Calculated properties

* TiNb₅In₂ (No. 139): DFT (PBEsol) elastic tensor component C33 187.0 GPa, elastic tensor component C44 73.64 GPa, ν (Hill average) 0.321, polycrystalline longitudinal elastic wave velocity vl 5.213 km s⁻¹, transverse sound velocity vt of the polycrystalline aggregate 2.675 km s⁻¹, Debye temperature (elastic) 339.5 K